tetragonal Ni3Fe2Mn in No. 123; DFT-r2SCAN; net magnetic moment μ 2.03 μB/atom
orthorhombic CuF2 (copper difluoride) in No. 64; rVV10; net magnetic moment μ 0.33 μB/atom